Calculated properties

When an isolated [100] nanowire with a diameter of 0.78 nm, made of TaP (space group I4_1md, No. 109) (10 atoms per repeat, as Ta5P5) is calculated with PBEsol on rescaled r2SCAN geometries (remark: not checked against measurements), the energy ΔE above the bulk crystalline phase (T = 0 K) is 1.174 eV per atom and the effective surface energy γ_eff at 0 K (excess energy per nominal area) is 2.35 J/m2.

We ran CCSD(T)//ωB97X-D3(BJ) on the gas-phase ion-pair formation e⁻ + GeH3(OMe) → GeH3⁻ + OCH3⁺ (rearranged) + e⁻ (remark: not checked against measurements) and found that its reaction threshold energy from thermochemistry at 0 K is 9.31 eV.

We ran RPBE on the Σ3 [1-10] asymmetric tilt grain boundary joining the (110) and (114) planes in rocksalt HfN (remark: not checked against measurements; a lower structure may exist) and found that its specific grain boundary energy is 0.756 J/m2.

We ran DFT-r2SCAN on an In atom (bonded to 5 O; 3.69 Å from the defect) at interstitial H (charge -1; as H on metal; nearest metals Ga at 1.6 Å, Ga at 1.8 Å, Ga at 2.6 Å, Zn at 2.7 Å and Zn at 3.4 Å) in amorphous InGaZnO4 with a low mass density of 5.24 g cm⁻³ (remark: not checked against measurements; a learned potential made the glass; usually not the lowest form at this charge; without the cell's charged background, about 0.2 eV higher per unit of positive charge; with the core hole its sign may differ) and found that its initial-state contribution to the In 1s binding energy shift from the average over In atoms in the defect-free film is 0.02 eV and its initial-state contribution to the In 1s binding energy shift, referenced to the same atom with no defect present is -0.06 eV.

We ran DFT-r2SCAN on amorphous Ru46W28N26 with one W atom replaced by Cu (mean over sites) (remark: not checked against measurements; a learned potential made the glass; some hops end in hardly any well; only 2 sites gave a value; sites were chosen for an easy hop of the host's atom) and found that its migration barrier into a neighboring W vacancy is 0.50 eV and its ΔEa vs W self-diffusion, vacancy hop (barrier difference − binding) is -0.57 eV.

When an O vacancy capturing one H in amorphous In-Ga-O (In:Ga = 2:1) (Fermi level at the conduction band minimum, against ½O2 and ½H2) is calculated with DFT-HSE06 (remark: a learned potential made the glass; not checked against measurements), the site-to-site standard deviation of the formation energy in charge state +1 is 0.36 eV.

When the reactant-side complex of the vapor-phase reaction between MoO2Br2 and HOSiH2OSiH2OH that produces MoO(OSiH2OSiH2OH)(OH)Br2 (singlet; path: proton relay through the neighboring OH; second reactant: a molecular model of a pair of neighbouring silanols; surface modeled: silica) is calculated with ωB97M-V//ωB97X-D3(BJ) (remark: not checked against measurements), the H − H(separated reactants) at 298 K is -53.1 kJ/mol.

We ran r2SCAN-D4/SMD//B3LYP-D4 on hydrolytic Si–O scission aided by HF(aq) in the Si(OSiH3)2(CH3)-OSiH3 cluster representing a low-k SiCOH dielectric (3 further explicit waters, etchant at 1 mol/L, direct path with no adduct) (remark: this method missed its lab check) and found that its G_rel of the reactant complex (RC) at 25 °C, with the infinitely separated reactants set to zero is 30.6 kJ/mol, its Gibbs free energy of the transition state (Si–O formation, Si–O cleavage and 5 H transfers) relative to the separated reactants at 25 °C is 93.8 kJ/mol and its relative free energy of the product complex (PC) at 25 °C, with the sum of the isolated reactants set to zero is 31.8 kJ/mol.

We ran CCSD(T)//ωB97X-D3(BJ) on the gas-phase dissociation SiMe2(NCO) → SiMe2 + NCO (remark: not checked against measurements) and found that its bond cleavage energy at 0 K is 4.05 eV.

When the gas-phase dissociation SbH(NHMe)2⁻ → SbH(NHMe)⁻ + NHMe is calculated with ωB97M-V//ωB97X-D3(BJ) (remark: not checked against measurements; the ion is at best metastable), the dissociation energy D_0 is 1.05 eV.

When Zr5Pb3Te (space group P6_3/mcm, No. 193) (r2SCAN structure) is calculated with LAK, the product of bulk resistivity and electron mean free path for current along a, with constant mean free path is 56.0 ×10⁻¹⁶ Ω m², the resistivity–mean free path product for transport along c, constant-λ approximation is 31.3 ×10⁻¹⁶ Ω m² and the ρλ product (constant mean free path, from the direction-averaged conductivity) is 44.4 ×10⁻¹⁶ Ω m².

We ran transition-state theory on r2SCAN+rVV10 on the reaction SiHCl3(g) → SiCl3* + H* (dissociative adsorption) at the two atoms of the upper terrace's last dimer (bare Si and bare Si) on clean Si(001)-(2×1) surface with rebonded SB step edges (4.73 nm² cell) (remark: this method missed its lab check on barriers; the steps were kept buckled, though a level form with spins is lower in some methods) and found that its lg(k/s⁻¹), adsorbed state → TS, at 800 °C is 9.9 and its lg(k/s⁻¹), adsorbed state → TS, at 1000 °C is 10.2.

When MnP-type WP (r2SCAN structure, axes b < a < c) is calculated with PBEsol + Boltzmann transport with a constant mean free path (remark: not checked against measurements), the orbital magnetoresistance with the field perpendicular to the current (three-axis average, field × mean free path = 100 T nm) is 0.91 %, the orbital magnetoresistance with the field perpendicular to the current (three-axis average, field × mean free path = 1000 T nm) is 30 %, the longitudinal orbital magnetoresistance Δρ/ρ at Bℓ = 100 T nm, averaged over three axes is 0.47 % and the longitudinal orbital magnetoresistance Δρ/ρ at Bℓ = 1000 T nm, averaged over three axes is 12 %.

When the reaction MoO2(acac)2 → MoO2(acac)* + acac* (with further changes of bonds; MoO2(acac)2 = bis(acetylacetonato)dioxomolybdenum) on Mo native oxide, modeled as a-MoO3 with 4.1 OH/nm² (1.46 nm² cell) is calculated with r2SCAN+rVV10 (remark: not checked against measurements; one patch of a glass that a learned potential made), the reaction energy from the separated reactants to the adsorbed products is -1.38 eV.

We ran HSE06 on r2SCAN+rVV10 geometries on a t-Hf0.5Zr0.5O2 (110) slab in vacuum (P42/nmc, 6 cation layers) (indexed on a 3.6 × 3.6 × 5.2 Å cell, Hf and Zr in alternate planes, 2×1 cell, bare, held to its symmetry) (remark: not checked against measurements) and found that its total energy of the corresponding bulk phase relative to the bulk m-phase (P21/c) is 124.8 meV per cation.

We ran r2SCAN+rVV10 + SOC on 2V_S (adjacent, same sublayer) in free-standing monolayer 1T-SnS2 (remark: such values missed their lab check) and found that its trap level Et − Ev (+/2+) is 0.83 eV, its trap depth Ec − Et (+/2+) is 1.12 eV, its charge-state transition energy E(+2/+1) on the absolute vacuum scale is -6.28 eV, its trap level Et − Ev (2-/-) is 2.54 eV, its trap depth Ec − Et (2-/-) is -0.59 eV and its charge-state transition energy E(-1/-2) on the absolute vacuum scale is -4.57 eV.